Computed values

crystal, space group, system, theory, remark, me* [m0]
Al5GaN5As, P1, -, HSE06, -, 0.27
Ag1 Gd1 O1 Te1, P4/nmm, -, PBEsol, -, 2.13
Al1 As5 Ga4, I4̄, "biaxial ε∥ = +1%, (001) plane", PBEsol, -, 0.04
Mg1 Pb4 S3 Se2, I4mm, shear strain of +3% between the [100] and [001] directions, r2SCAN+rVV10, "doubtful: the cells may differ in a second way, such as a distortion that only some of them made, so their differences needn't come from the stated change", 0.35
ilmenite-type ZnTiO3, R-3, +1% uniaxial strain along [0001], PBEsol, doubtful, 2.98
C₁₈H₁₀F₃NO₆S₄, P1̄, -, HSE06+D3(BJ), -, 7.51
C₆H₈B₂O₄, P1̄, -, mTASK, -, 2.03
As2 Cs1 O8 Ta1, C2/m, "biaxial ε∥ = -1%, (010) plane", r2SCAN, doubtful, 1.01